We ran r2SCAN+rVV10 on amorphous 59.5ZnO-32.4SiO2-8.1In2O3 (mol%) (remark: a learned potential made the glass) and found that its mass density is 4.662 g/cm³, its Young's modulus (Y) is 86.8 GPa, its mean cationic coordination number ⟨CN⟩ is 4.35, its average nearest-neighbor bond length is 1.917 Å and its formation energy is -2.14 eV per atom. When a-La2O3 is calculated with r2SCAN+rVV10 (remark: a learned potential made the glass), the mass density is 6.130 g/cm³, the Young's modulus (Y) is 70.7 GPa, the mean cationic coordination number ⟨CN⟩ is 6.18, the average nearest-neighbor bond length is 2.445 Å and the formation energy is -3.62 eV per atom. When amorphous 52SnO2-28GeO2-20WO3 (mol%) is calculated with r2SCAN+rVV10 (remark: a learned potential made the glass), the mass density is 5.824 g/cm³, the Young's modulus (Y) is 81.4 GPa, the mean cationic coordination number ⟨CN⟩ is 5.30, the average nearest-neighbor bond length is 1.954 Å and the formation energy is -1.81 eV per atom. When a-Ge19Te43S38 is calculated with r2SCAN with HSE06's shift (remark: a learned potential made the glass), the refractive index at 1550 nm is 3.280.